Cu3Sn(11-20) (P63/mmc)
functional: r²SCAN
remark: perhaps lowered by a distortion
surface energy per unit area: 1.1 J m-2

Zr2GaSi(100) (Amm2)
functional: r²SCAN
surface energy per unit area: 1.9 J m-2

BiOS(001) (I4/mmm)
functional: r2SCAN+rVV10
remark: may be polar
surface energy per unit area: 0.7 J m-2

CaPtGe(201) (Pnma)
functional: GGA-PBEsol
surface energy per unit area: 1.1 J m-2

CoNi3Si4(011) (P21/m), no spin
functional: RPBE
surface energy per unit area: 1.6 J m-2

Zr4Rh2N (Fd-3m), (331) surface
functional: GGA-PBEsol
surface energy per unit area: 2.2 J m-2

Pd12InBi3(112) (P4/mmm)
functional: r²SCAN
surface energy per unit area: 1.1 J m-2

Sr8Mn3N8(201) (C2/m)
functional: r²SCAN
surface energy per unit area: 0.7 J m-2

ZrRhP(001) (Pnma)
functional: r²SCAN
surface energy per unit area: 2.0 J m-2

Fe5Co3(211) (Im-3m)
functional: r²SCAN
surface energy per unit area: 2.9 J m-2

fcc Cu(100)
functional: r2SCAN+rVV10
surface energy per unit area: 2.1 J m-2
experimental value: surface energy 1.7 J/m² (single crystal, (100) face, 300 K)

Tl4Nb4O13 (F-43m), (311) surface
functional: r²SCAN
surface energy per unit area: 0.7 J m-2